Relaxed structures from a DFT study of these cases:
- a 2-atom Fe cluster on bare RuO2(110)
- a single Fe adatom on bare RuO2(110)
- a 3-atom Fe cluster on bare RuO2(110)
- a 4-atom Fe cluster on bare RuO2(110)
- a 5-atom Fe cluster on bare RuO2(110)
- a 6-atom Fe cluster on bare RuO2(110)

They can include metastable forms and reference structures, such as a clean host or a free molecule. Learned potentials proposed many of the starting structures, and made any amorphous part.

A slab (Fe3O72Ru36, net moment 11.2 μB), relaxed in PBEsol with the first 36 atoms held:
111
Lattice="11.253 0 0 -4.1649 10.4539 0 0 0 27.3" pbc="T T F"
O 0 0 2
O 8.684 1.742 2
O 6.114 3.484 2
O 3.544 5.227 2
O 0.975 6.969 2
O -1.595 8.711 2
O 2.367 0.725 3.229
Ru 4.342 0.871 3.229
Ru 9.968 0.871 3.229
O 6.316 1.017 3.229
O -0.202 2.467 3.229
Ru 1.772 2.613 3.229
Ru 7.399 2.613 3.229
O 3.747 2.759 3.229
O 8.481 4.21 3.229
Ru -0.797 4.356 3.229
Ru 4.829 4.356 3.229
O 1.177 4.502 3.229
O 5.912 5.952 3.229
Ru 2.259 6.098 3.229
Ru 7.886 6.098 3.229
O -1.393 6.244 3.229
O 3.342 7.694 3.229
Ru -0.31 7.84 3.229
Ru 5.316 7.84 3.229
O 7.291 7.986 3.229
O 0.772 9.437 3.229
Ru -2.88 9.582 3.229
Ru 2.747 9.582 3.229
O 4.721 9.728 3.229
O 0 0 4.457
O 8.684 1.742 4.457
O 6.114 3.484 4.457
O 3.544 5.227 4.457
O 0.975 6.969 4.457
O -1.595 8.711 4.457
O 4.338 0.873 5.109
O 1.772 2.613 5.109
O -0.794 4.354 5.109
O 7.898 6.093 5.106
O 5.316 7.84 5.101
O 2.735 9.588 5.106
Ru 5.62 0.001 6.315
Ru 3.056 1.742 6.318
Ru 0.489 3.485 6.318
Ru -2.076 5.226 6.315
Ru 6.599 6.969 6.301
Ru 4.033 8.711 6.302
O 1.966 0.138 6.373
O 6.717 1.605 6.379
Ru 8.687 1.741 6.4
O -0.599 1.879 6.371
O 4.144 3.347 6.37
Ru 6.111 3.485 6.4
O 8.081 3.621 6.379
O 1.578 5.089 6.373
Ru 3.546 5.229 6.397
O 5.514 5.365 6.364
O -0.992 6.835 6.378
Ru 0.978 6.967 6.403
O 2.945 7.108 6.364
O 7.687 8.572 6.364
Ru -1.598 8.714 6.403
O 0.371 8.846 6.379
O 5.119 10.315 6.364
Ru 7.086 10.452 6.397
O 4.333 0.874 7.542
O 1.772 2.613 7.539
O -0.788 4.352 7.542
O 7.894 6.108 7.519
O 5.317 7.84 7.506
O 2.738 9.573 7.519
O 8.689 1.749 8.332
O 6.108 3.478 8.332
O 3.546 5.239 8.324
O 0.962 6.957 8.339
O -1.582 8.724 8.339
O 7.087 10.441 8.324
Ru 4.328 0.894 9.415
Ru 1.772 2.613 9.401
Ru -0.784 4.332 9.415
Ru 7.903 6.062 9.382
Ru 5.317 7.84 9.448
Ru 2.73 9.618 9.383
O 6.285 1.009 9.53
O 8.513 4.217 9.529
O 5.955 5.943 9.494
O 4.678 9.737 9.492
O 2.373 0.763 9.565
Ru 9.969 0.856 9.611
O -0.177 2.461 9.569
Ru 7.398 2.613 9.598
O 3.721 2.765 9.571
Ru 4.828 4.371 9.612
O 1.172 4.463 9.564
Ru 2.243 6.058 9.603
O -1.4 6.199 9.555
O 3.321 7.739 9.631
Ru -0.31 7.84 9.615
O 7.312 7.941 9.634
O 0.78 9.481 9.555
Ru -2.864 9.622 9.603
O 8.678 1.737 10.678
O 6.119 3.489 10.678
O 0.97 6.962 10.695
O -1.59 8.719 10.695
O 3.645 5.337 10.944
O 6.987 10.345 10.944
Fe 4.209 7.057 11.356
Fe 6.412 8.631 11.362
Fe 5.283 7.88 13.143

A slab (Fe3O72Ru36, net moment 13.6 μB), relaxed in PBEsol with the first 36 atoms held:
111
Lattice="11.253 0 0 -4.1649 10.4539 0 0 0 27.3" pbc="T T F"
O 0 0 2
O 8.684 1.742 2
O 6.114 3.484 2
O 3.544 5.227 2
O 0.975 6.969 2
O -1.595 8.711 2
O 2.367 0.725 3.229
Ru 4.342 0.871 3.229
Ru 9.968 0.871 3.229
O 6.316 1.017 3.229
O -0.202 2.467 3.229
Ru 1.772 2.613 3.229
Ru 7.399 2.613 3.229
O 3.747 2.759 3.229
O 8.481 4.21 3.229
Ru -0.797 4.356 3.229
Ru 4.829 4.356 3.229
O 1.177 4.502 3.229
O 5.912 5.952 3.229
Ru 2.259 6.098 3.229
Ru 7.886 6.098 3.229
O -1.393 6.244 3.229
O 3.342 7.694 3.229
Ru -0.31 7.84 3.229
Ru 5.316 7.84 3.229
O 7.291 7.986 3.229
O 0.772 9.437 3.229
Ru -2.88 9.582 3.229
Ru 2.747 9.582 3.229
O 4.721 9.728 3.229
O 0 0 4.457
O 8.684 1.742 4.457
O 6.114 3.484 4.457
O 3.544 5.227 4.457
O 0.975 6.969 4.457
O -1.595 8.711 4.457
O 4.346 0.861 5.105
O 1.767 2.61 5.101
O -0.811 4.365 5.104
O 7.882 6.104 5.109
O 5.319 7.841 5.11
O 2.758 9.578 5.107
Ru 3.053 1.74 6.301
Ru 0.484 3.48 6.298
Ru 9.163 5.234 6.311
Ru 6.6 6.97 6.325
Ru 4.037 8.711 6.317
Ru 1.466 10.449 6.311
Ru 0 -0.001 6.397
O 1.97 0.135 6.368
O 6.711 1.609 6.375
Ru 8.681 1.742 6.404
O -0.603 1.878 6.372
O 4.142 3.345 6.361
Ru 6.11 3.489 6.398
O 8.08 3.622 6.373
O 1.573 5.083 6.359
Ru 3.539 5.226 6.388
O 5.508 5.368 6.373
O -0.988 6.832 6.382
Ru 0.982 6.963 6.412
O 2.946 7.108 6.371
O 7.69 8.573 6.379
Ru -1.593 8.71 6.407
O 0.376 8.844 6.39
O 5.119 10.318 6.37
O 4.355 0.872 7.503
O 1.757 2.62 7.505
O -0.804 4.361 7.509
O 7.878 6.106 7.55
O 5.326 7.842 7.548
O 2.76 9.581 7.538
O 8.656 1.734 8.336
O 6.142 3.501 8.326
O 3.53 5.229 8.304
O -1.585 8.676 8.341
O 7.056 10.449 8.319
O 1.006 6.941 8.358
O 2.392 0.707 9.338
Ru 4.408 0.845 9.424
O 3.759 2.737 9.416
Ru -0.829 4.384 9.37
Ru 7.875 6.108 9.427
Ru 5.318 7.837 9.416
Ru 2.793 9.54 9.413
O -0.241 2.52 9.533
Ru 1.731 2.622 9.462
O 1.114 4.485 9.547
O 0.848 9.432 9.535
Ru -2.91 9.559 9.548
Ru 9.957 0.882 9.599
O 6.327 0.956 9.595
Ru 7.379 2.612 9.613
O 8.477 4.25 9.56
Ru 4.834 4.399 9.568
Ru 2.28 6.024 9.643
O 5.917 5.981 9.576
O -1.421 6.248 9.573
O 3.383 7.661 9.618
Ru -0.267 7.837 9.605
O 7.275 7.973 9.601
O 4.742 9.703 9.599
O 8.68 1.761 10.677
O 6.056 3.443 10.693
O 0.998 6.942 10.666
O -1.464 8.88 10.831
O 0.117 0.197 10.866
O 3.4 4.902 10.935
Fe 2.897 0.246 11.216
Fe 3.26 2.995 11.27
Fe 1.107 1.597 11.559

A slab (Fe3O72Ru36, net moment 13.6 μB), relaxed in PBEsol with the first 36 atoms held:
111
Lattice="11.253 0 0 -4.1649 10.4539 0 0 0 27.3" pbc="T T F"
O 0 0 2
O 8.684 1.742 2
O 6.114 3.484 2
O 3.544 5.227 2
O 0.975 6.969 2
O -1.595 8.711 2
O 2.367 0.725 3.229
Ru 4.342 0.871 3.229
Ru 9.968 0.871 3.229
O 6.316 1.017 3.229
O -0.202 2.467 3.229
Ru 1.772 2.613 3.229
Ru 7.399 2.613 3.229
O 3.747 2.759 3.229
O 8.481 4.21 3.229
Ru -0.797 4.356 3.229
Ru 4.829 4.356 3.229
O 1.177 4.502 3.229
O 5.912 5.952 3.229
Ru 2.259 6.098 3.229
Ru 7.886 6.098 3.229
O -1.393 6.244 3.229
O 3.342 7.694 3.229
Ru -0.31 7.84 3.229
Ru 5.316 7.84 3.229
O 7.291 7.986 3.229
O 0.772 9.437 3.229
Ru -2.88 9.582 3.229
Ru 2.747 9.582 3.229
O 4.721 9.728 3.229
O 0 0 4.457
O 8.684 1.742 4.457
O 6.114 3.484 4.457
O 3.544 5.227 4.457
O 0.975 6.969 4.457
O -1.595 8.711 4.457
O 4.339 0.87 5.11
O 1.777 2.607 5.109
O -0.783 4.348 5.103
O 7.891 6.103 5.101
O 5.312 7.85 5.106
O 2.736 9.587 5.107
Ru 5.622 0.001 6.317
Ru 3.059 1.741 6.325
Ru 0.496 3.477 6.311
Ru -2.079 5.232 6.298
Ru 6.606 6.972 6.301
Ru 4.028 8.716 6.312
Ru -0.001 0.002 6.408
O 1.968 0.138 6.381
O 6.713 1.604 6.371
Ru 8.676 1.748 6.412
O -0.607 1.879 6.381
O 4.15 3.344 6.375
Ru 6.12 3.486 6.388
O 8.085 3.628 6.359
O 1.579 5.09 6.373
Ru 3.549 5.223 6.398
O 5.516 5.367 6.361
O -0.992 6.834 6.375
Ru 0.978 6.97 6.404
O 2.948 7.103 6.375
O 7.689 8.577 6.369
Ru -1.594 8.712 6.397
O 0.375 8.848 6.37
O 5.118 10.321 6.391
O 4.332 0.869 7.549
O -0.79 4.35 7.508
O 7.901 6.091 7.505
O 5.304 7.84 7.503
O 2.734 9.584 7.538
O 1.781 2.606 7.55
O -0.009 0.036 8.342
O 6.128 3.484 8.304
O 3.518 5.21 8.325
O 1.003 6.978 8.335
O -1.562 8.717 8.319
O 8.653 1.772 8.357
O 7.267 8.006 9.34
Ru 4.341 0.875 9.417
Ru 1.785 2.605 9.428
Ru -0.765 4.328 9.369
O 5.901 5.975 9.42
Ru 5.252 7.867 9.426
Ru 2.7 9.626 9.413
O 8.546 4.228 9.548
Ru 7.929 6.091 9.463
O -1.353 6.191 9.532
Ru -2.849 9.607 9.549
O 4.645 9.734 9.537
O 2.383 0.738 9.6
Ru 9.925 0.876 9.605
O 6.276 1.05 9.619
O -0.173 2.465 9.574
O 3.743 2.731 9.574
Ru 7.377 2.689 9.643
Ru 4.827 4.313 9.57
O 1.182 4.462 9.56
Ru 2.279 6.1 9.612
Ru -0.298 7.83 9.599
O 3.333 7.756 9.601
O 0.752 9.462 9.601
O 8.66 1.771 10.667
O 3.603 5.268 10.692
O 0.977 6.949 10.677
O 6.957 10.288 10.83
O 6.26 3.811 10.938
O -1.712 8.512 10.867
Fe 6.755 8.47 11.218
Fe 6.403 5.719 11.274
Fe -2.705 7.112 11.558

A slab (Fe3O72Ru36, net moment 12.7 μB), relaxed in PBEsol with the first 36 atoms held:
111
Lattice="11.253 0 0 -4.1649 10.4539 0 0 0 27.3" pbc="T T F"
O 0 0 2
O 8.684 1.742 2
O 6.114 3.484 2
O 3.544 5.227 2
O 0.975 6.969 2
O -1.595 8.711 2
O 2.367 0.725 3.229
Ru 4.342 0.871 3.229
Ru 9.968 0.871 3.229
O 6.316 1.017 3.229
O -0.202 2.467 3.229
Ru 1.772 2.613 3.229
Ru 7.399 2.613 3.229
O 3.747 2.759 3.229
O 8.481 4.21 3.229
Ru -0.797 4.356 3.229
Ru 4.829 4.356 3.229
O 1.177 4.502 3.229
O 5.912 5.952 3.229
Ru 2.259 6.098 3.229
Ru 7.886 6.098 3.229
O -1.393 6.244 3.229
O 3.342 7.694 3.229
Ru -0.31 7.84 3.229
Ru 5.316 7.84 3.229
O 7.291 7.986 3.229
O 0.772 9.437 3.229
Ru -2.88 9.582 3.229
Ru 2.747 9.582 3.229
O 4.721 9.728 3.229
O 0 0 4.457
O 8.684 1.742 4.457
O 6.114 3.484 4.457
O 3.544 5.227 4.457
O 0.975 6.969 4.457
O -1.595 8.711 4.457
O 4.339 0.873 5.108
O 1.772 2.613 5.108
O -0.795 4.354 5.108
O 7.898 6.092 5.105
O 5.316 7.84 5.101
O 2.735 9.588 5.105
Ru 5.62 0 6.313
Ru 3.056 1.742 6.315
Ru 0.488 3.484 6.315
Ru -2.076 5.227 6.313
Ru 6.599 6.969 6.3
Ru 4.034 8.711 6.3
O 1.967 0.138 6.375
O 6.717 1.606 6.383
Ru 8.687 1.74 6.404
O -0.599 1.879 6.373
O 4.144 3.347 6.373
Ru 6.111 3.486 6.404
O 8.081 3.621 6.383
O 1.578 5.088 6.375
Ru 3.547 5.229 6.397
O 5.514 5.366 6.366
O -0.991 6.836 6.383
Ru 0.979 6.966 6.407
O 2.946 7.109 6.367
O 7.686 8.572 6.367
Ru -1.599 8.714 6.407
O 0.37 8.845 6.384
O 5.119 10.315 6.366
Ru 7.086 10.451 6.397
O 4.333 0.874 7.538
O 1.772 2.613 7.533
O -0.789 4.352 7.538
O 7.894 6.107 7.515
O 5.316 7.84 7.506
O 2.739 9.573 7.516
O 8.69 1.75 8.334
O 6.107 3.477 8.334
O 3.546 5.238 8.318
O 0.963 6.955 8.341
O -1.584 8.726 8.341
O 7.087 10.442 8.318
Ru 4.328 0.893 9.415
Ru 1.772 2.613 9.397
Ru -0.783 4.333 9.415
Ru 7.902 6.064 9.38
Ru 2.731 9.616 9.38
O 6.284 1.008 9.531
O 8.513 4.218 9.531
O 5.956 5.943 9.503
Ru 5.317 7.84 9.454
O 4.678 9.737 9.502
O 2.372 0.765 9.563
Ru 9.978 0.854 9.612
O -0.176 2.462 9.574
Ru 7.399 2.613 9.601
O 3.72 2.764 9.575
Ru 4.819 4.373 9.613
O 1.173 4.461 9.563
Ru 2.249 6.052 9.606
O -1.401 6.198 9.559
O 3.322 7.739 9.631
Ru -0.31 7.84 9.613
O 7.311 7.941 9.633
O 0.781 9.482 9.559
Ru -2.87 9.628 9.606
O 8.683 1.737 10.67
O 6.114 3.489 10.67
O 0.967 6.954 10.685
O -1.587 8.727 10.685
O 3.643 5.335 10.955
O 6.99 10.348 10.955
Fe 4.229 7.047 11.366
Fe 6.395 8.641 11.37
Fe 5.291 7.873 13.155

A slab (Fe3O72Ru36, net moment 10.3 μB), relaxed in PBEsol with the first 36 atoms held:
111
Lattice="11.253 0 0 -4.1649 10.4539 0 0 0 27.3" pbc="T T F"
O 0 0 2
O 8.684 1.742 2
O 6.114 3.484 2
O 3.544 5.227 2
O 0.975 6.969 2
O -1.595 8.711 2
O 2.367 0.725 3.229
Ru 4.342 0.871 3.229
Ru 9.968 0.871 3.229
O 6.316 1.017 3.229
O -0.202 2.467 3.229
Ru 1.772 2.613 3.229
Ru 7.399 2.613 3.229
O 3.747 2.759 3.229
O 8.481 4.21 3.229
Ru -0.797 4.356 3.229
Ru 4.829 4.356 3.229
O 1.177 4.502 3.229
O 5.912 5.952 3.229
Ru 2.259 6.098 3.229
Ru 7.886 6.098 3.229
O -1.393 6.244 3.229
O 3.342 7.694 3.229
Ru -0.31 7.84 3.229
Ru 5.316 7.84 3.229
O 7.291 7.986 3.229
O 0.772 9.437 3.229
Ru -2.88 9.582 3.229
Ru 2.747 9.582 3.229
O 4.721 9.728 3.229
O 0 0 4.457
O 8.684 1.742 4.457
O 6.114 3.484 4.457
O 3.544 5.227 4.457
O 0.975 6.969 4.457
O -1.595 8.711 4.457
O 4.339 0.896 5.108
O 1.784 2.627 5.113
O -0.786 4.37 5.111
O 7.903 6.112 5.109
O 5.336 7.847 5.107
O 2.754 9.599 5.099
Ru 5.628 0.009 6.3
Ru 3.064 1.758 6.325
Ru 0.499 3.5 6.322
Ru -2.07 5.24 6.321
Ru 6.607 6.974 6.316
O 2.953 7.115 6.347
Ru 4.039 8.718 6.297
Ru 0.004 0.02 6.404
O 1.978 0.152 6.363
O 6.726 1.611 6.38
Ru 8.693 1.759 6.381
O -0.592 1.898 6.358
O 4.158 3.359 6.392
Ru 6.129 3.492 6.407
O 8.093 3.636 6.356
O 1.59 5.105 6.393
Ru 3.56 5.24 6.401
O 5.524 5.372 6.355
O -0.984 6.848 6.393
Ru 0.986 6.983 6.401
O 7.69 8.587 6.397
Ru -1.589 8.727 6.4
O 0.377 8.861 6.355
O 5.125 10.331 6.377
O 4.362 0.894 7.545
O 1.772 2.626 7.548
O -0.786 4.364 7.542
O 7.893 6.099 7.542
O 5.296 7.803 7.519
O 2.716 9.559 7.478
O 0.077 0.06 8.319
O 8.703 1.841 8.318
O 6.137 3.559 8.324
O 3.582 5.266 8.329
O 1.02 7.006 8.327
O -1.536 8.761 8.332
O 4.758 9.762 9.121
Ru 4.345 0.919 9.424
Ru 1.773 2.647 9.422
Ru -0.758 4.397 9.409
Ru 7.942 6.151 9.416
Ru 5.41 7.906 9.436
Ru 2.775 9.63 9.396
Ru 9.909 0.92 9.539
O -1.358 6.269 9.537
O 7.333 8.023 9.513
O 2.401 0.801 9.56
O -0.206 2.516 9.631
Ru 7.5 2.7 9.605
O 3.737 2.78 9.563
O 8.556 4.287 9.611
Ru 4.871 4.407 9.633
O 1.19 4.505 9.552
O 5.99 6.033 9.647
Ru 2.27 6.085 9.615
O 3.408 7.737 9.646
Ru -0.254 7.887 9.618
O 0.805 9.525 9.616
Ru -2.822 9.616 9.577
O 6.357 1.086 9.658
O 6.157 3.533 10.697
O 3.587 5.272 10.732
O 1.033 7.025 10.725
O -1.557 8.747 10.686
O 7.042 10.404 10.772
Fe 7.485 0.679 11.153
Fe 3.781 8.565 11.301
Fe 5.499 10.204 11.662
O 3.896 9.989 12.503

A slab (Fe3O72Ru36, net moment 1.9 μB), relaxed in r2SCAN+rVV10 with the first 36 atoms held:
111
Lattice="11.253 0 0 -4.1649 10.4539 0 0 0 27.3" pbc="T T F"
O 0 0 2
O 8.684 1.742 2
O 6.114 3.484 2
O 3.544 5.227 2
O 0.975 6.969 2
O -1.595 8.711 2
O 2.367 0.725 3.229
Ru 4.342 0.871 3.229
Ru 9.968 0.871 3.229
O 6.316 1.017 3.229
O -0.202 2.467 3.229
Ru 1.772 2.613 3.229
Ru 7.399 2.613 3.229
O 3.747 2.759 3.229
O 8.481 4.21 3.229
Ru -0.797 4.356 3.229
Ru 4.829 4.356 3.229
O 1.177 4.502 3.229
O 5.912 5.952 3.229
Ru 2.259 6.098 3.229
Ru 7.886 6.098 3.229
O -1.393 6.244 3.229
O 3.342 7.694 3.229
Ru -0.31 7.84 3.229
Ru 5.316 7.84 3.229
O 7.291 7.986 3.229
O 0.772 9.437 3.229
Ru -2.88 9.582 3.229
Ru 2.747 9.582 3.229
O 4.721 9.728 3.229
O 0 0 4.457
O 8.684 1.742 4.457
O 6.114 3.484 4.457
O 3.544 5.227 4.457
O 0.975 6.969 4.457
O -1.595 8.711 4.457
O 4.34 0.869 5.105
O 1.769 2.606 5.103
O -0.791 4.346 5.099
O 7.887 6.092 5.097
O 5.313 7.845 5.101
O 2.743 9.584 5.101
Ru 3.056 1.742 6.334
Ru 0.488 3.478 6.328
Ru 9.163 5.227 6.323
Ru 6.61 6.968 6.322
Ru 4.034 8.712 6.328
Ru 1.458 10.448 6.333
Ru -0.001 0.002 6.417
O 1.975 0.145 6.387
O 6.705 1.591 6.385
Ru 8.676 1.741 6.429
O -0.603 1.891 6.393
O 4.136 3.337 6.383
Ru 6.112 3.483 6.418
O 8.084 3.627 6.386
O 1.566 5.075 6.365
Ru 3.541 5.226 6.41
O 5.517 5.373 6.38
O -1 6.82 6.379
Ru 0.975 6.962 6.414
O 2.95 7.115 6.378
O 7.687 8.566 6.372
Ru -1.595 8.708 6.412
O 0.382 8.849 6.383
O 5.112 10.309 6.397
O 7.902 6.085 7.536
O 5.316 7.836 7.539
O 4.333 0.868 7.578
O 1.772 2.608 7.585
O -0.789 4.366 7.569
O 2.735 9.579 7.577
O 0 0.033 8.341
O 6.1 3.465 8.337
O 3.477 5.21 8.335
O -1.566 8.712 8.339
O 8.654 1.745 8.388
O 0.987 6.936 8.351
Ru 4.328 0.878 9.434
Ru 1.752 2.608 9.442
Ru -0.8 4.305 9.422
Ru 5.219 7.864 9.444
O 7.25 8.021 9.362
Ru 2.707 9.614 9.437
O 5.843 5.953 9.462
Ru 7.863 6.09 9.488
O -0.205 2.442 9.637
O 3.719 2.736 9.624
O 8.511 4.207 9.574
Ru 4.761 4.324 9.564
Ru -0.253 7.84 9.603
O 0.75 9.461 9.606
Ru -2.857 9.616 9.552
O 4.654 9.733 9.581
O 2.366 0.739 9.68
Ru 9.928 0.846 9.658
O 6.266 1.042 9.682
Ru 7.384 2.652 9.671
O 1.156 4.458 9.698
Ru 2.25 6.09 9.731
O 3.304 7.733 9.663
O -1.384 6.2 9.778
O 8.658 1.747 10.76
O 3.56 5.276 10.824
O 1.008 6.954 10.837
O 6.214 3.763 10.919
O -1.676 8.575 10.873
O 6.956 10.208 10.892
Fe 6.43 5.637 11.344
Fe 6.899 8.337 11.274
Fe -2.368 6.942 11.505

A slab (Fe3O72Ru36, net moment 5.7 μB), relaxed in RPBE with the first 36 atoms held:
111
Lattice="11.253 0 0 -4.1649 10.4539 0 0 0 27.3" pbc="T T F"
O 0 0 2
O 8.684 1.742 2
O 6.114 3.484 2
O 3.544 5.227 2
O 0.975 6.969 2
O -1.595 8.711 2
O 2.367 0.725 3.229
Ru 4.342 0.871 3.229
Ru 9.968 0.871 3.229
O 6.316 1.017 3.229
O -0.202 2.467 3.229
Ru 1.772 2.613 3.229
Ru 7.399 2.613 3.229
O 3.747 2.759 3.229
O 8.481 4.21 3.229
Ru -0.797 4.356 3.229
Ru 4.829 4.356 3.229
O 1.177 4.502 3.229
O 5.912 5.952 3.229
Ru 2.259 6.098 3.229
Ru 7.886 6.098 3.229
O -1.393 6.244 3.229
O 3.342 7.694 3.229
Ru -0.31 7.84 3.229
Ru 5.316 7.84 3.229
O 7.291 7.986 3.229
O 0.772 9.437 3.229
Ru -2.88 9.582 3.229
Ru 2.747 9.582 3.229
O 4.721 9.728 3.229
O 0 0 4.457
O 8.684 1.742 4.457
O 6.114 3.484 4.457
O 3.544 5.227 4.457
O 0.975 6.969 4.457
O -1.595 8.711 4.457
O 4.34 0.87 5.147
O 1.775 2.608 5.147
O -0.787 4.35 5.144
O 7.89 6.103 5.142
O 5.316 7.851 5.147
O 2.741 9.586 5.145
O 1.972 0.141 6.444
O 6.712 1.598 6.436
Ru 3.058 1.741 6.402
O 4.147 3.341 6.439
Ru 0.495 3.478 6.388
Ru 6.12 3.484 6.45
O 8.088 3.631 6.424
O 1.578 5.087 6.448
Ru -2.085 5.235 6.385
O 5.519 5.371 6.428
O -0.993 6.828 6.439
Ru 6.607 6.971 6.389
O 2.95 7.106 6.447
O 7.686 8.572 6.441
Ru 4.032 8.714 6.395
O 0.379 8.851 6.433
Ru 1.459 10.453 6.388
Ru 0.002 0.001 6.487
Ru 8.677 1.748 6.49
O -0.603 1.881 6.456
Ru 3.55 5.222 6.473
Ru 0.978 6.97 6.48
Ru -1.592 8.71 6.461
O 5.118 10.319 6.468
O -0.794 4.35 7.632
O 7.9 6.094 7.645
O 5.305 7.838 7.634
O 4.333 0.868 7.67
O 1.782 2.603 7.674
O 2.732 9.584 7.661
O 6.126 3.481 8.405
O 3.532 5.213 8.447
O -1.564 8.718 8.419
O 0.006 0.03 8.47
O 8.65 1.774 8.481
O 0.995 6.989 8.46
Ru -0.767 4.332 9.52
Ru 4.345 0.874 9.565
Ru 1.785 2.606 9.584
O 5.906 5.973 9.641
Ru 5.26 7.87 9.601
O 7.27 8.016 9.567
Ru 2.698 9.631 9.566
O 3.746 2.728 9.744
O 8.54 4.234 9.728
Ru 4.849 4.3 9.74
O 1.185 4.468 9.728
Ru 7.923 6.1 9.661
O -1.354 6.195 9.706
Ru -2.828 9.592 9.721
O 4.649 9.741 9.696
O 2.385 0.736 9.783
Ru 9.921 0.88 9.768
O 6.274 1.058 9.814
O -0.177 2.462 9.754
Ru 7.357 2.707 9.824
Ru 2.284 6.102 9.772
Ru -0.314 7.836 9.785
O 3.331 7.757 9.764
O 0.748 9.464 9.807
O 8.652 1.786 10.869
O 3.61 5.25 10.894
O 0.971 6.953 10.881
O 6.986 10.294 11.049
O -1.693 8.515 11.137
O 6.229 3.778 11.203
Fe 6.708 8.483 11.533
Fe 6.384 5.714 11.565
Fe -2.686 7.083 11.871

A slab (Fe3O72Ru36, net moment 0.7 μB), relaxed in r2SCAN+rVV10 with the first 36 atoms held:
111
Lattice="11.253 0 0 -4.1649 10.4539 0 0 0 27.3" pbc="T T F"
O 0 0 2
O 8.684 1.742 2
O 6.114 3.484 2
O 3.544 5.227 2
O 0.975 6.969 2
O -1.595 8.711 2
O 2.367 0.725 3.229
Ru 4.342 0.871 3.229
Ru 9.968 0.871 3.229
O 6.316 1.017 3.229
O -0.202 2.467 3.229
Ru 1.772 2.613 3.229
Ru 7.399 2.613 3.229
O 3.747 2.759 3.229
O 8.481 4.21 3.229
Ru -0.797 4.356 3.229
Ru 4.829 4.356 3.229
O 1.177 4.502 3.229
O 5.912 5.952 3.229
Ru 2.259 6.098 3.229
Ru 7.886 6.098 3.229
O -1.393 6.244 3.229
O 3.342 7.694 3.229
Ru -0.31 7.84 3.229
Ru 5.316 7.84 3.229
O 7.291 7.986 3.229
O 0.772 9.437 3.229
Ru -2.88 9.582 3.229
Ru 2.747 9.582 3.229
O 4.721 9.728 3.229
O 0 0 4.457
O 8.684 1.742 4.457
O 6.114 3.484 4.457
O 3.544 5.227 4.457
O 0.975 6.969 4.457
O -1.595 8.711 4.457
O 4.34 0.874 5.101
O 1.772 2.613 5.102
O -0.796 4.352 5.101
O 7.893 6.096 5.097
O 5.316 7.84 5.095
O 2.74 9.584 5.097
Ru 5.623 0.002 6.323
Ru 3.055 1.74 6.329
Ru 0.49 3.487 6.33
Ru -2.079 5.225 6.323
Ru 6.592 6.974 6.319
Ru 4.04 8.707 6.319
O 1.974 0.144 6.387
O 6.712 1.596 6.388
Ru 8.687 1.742 6.414
O -0.592 1.889 6.382
O 4.137 3.337 6.382
Ru 6.111 3.485 6.414
O 8.086 3.631 6.388
O 1.571 5.083 6.387
Ru 3.546 5.228 6.428
O 5.517 5.372 6.378
O -0.999 6.822 6.377
Ru 0.975 6.97 6.418
O 2.95 7.114 6.383
O 7.683 8.566 6.383
Ru -1.595 8.71 6.417
O 0.379 8.858 6.377
O 5.115 10.308 6.379
Ru 7.087 10.453 6.428
O 5.316 7.84 7.533
O 4.337 0.871 7.574
O 1.772 2.613 7.568
O -0.792 4.356 7.574
O 7.896 6.112 7.552
O 2.736 9.569 7.552
O 8.701 1.748 8.352
O 6.096 3.479 8.352
O 3.552 5.229 8.356
O 0.954 6.978 8.353
O -1.574 8.703 8.353
O 7.081 10.451 8.356
Ru 4.334 0.889 9.432
Ru 1.772 2.613 9.421
Ru -0.789 4.338 9.432
Ru 7.907 6.052 9.4
Ru 2.726 9.629 9.4
O 5.963 5.939 9.546
Ru 5.317 7.84 9.481
O 4.67 9.742 9.545
O 2.37 0.75 9.597
Ru 9.946 0.872 9.639
O 6.295 1.019 9.586
O 8.502 4.208 9.586
Ru 4.851 4.355 9.64
O 1.174 4.477 9.597
Ru 2.202 6.077 9.598
Ru -2.822 9.603 9.598
O -0.181 2.465 9.656
Ru 7.398 2.614 9.664
O 3.725 2.762 9.657
O -1.395 6.205 9.66
O 3.302 7.733 9.705
Ru -0.31 7.84 9.733
O 7.33 7.948 9.707
O 0.774 9.476 9.66
O 8.667 1.742 10.774
O 6.13 3.485 10.775
O 0.939 6.98 10.836
O -1.559 8.701 10.836
O 3.647 5.331 10.925
O 6.985 10.349 10.925
Fe 4.164 7.053 11.426
Fe 6.465 8.63 11.429
Fe 5.302 7.858 13.307
